r²SCAN predicts that a Zn atom (bonded to 4 O at 1.91 to 2.07 Å) in amorphous gallium zinc oxide with an atomic Ga:Zn ratio of 1:2 (undefected host, quenched structure no. 4) (remark: such values missed their lab check; a learned potential made the glass) has a ⁶⁷Zn quadrupole coupling constant (C_Q) of 31.7 MHz and a η (EFG) of 0.24.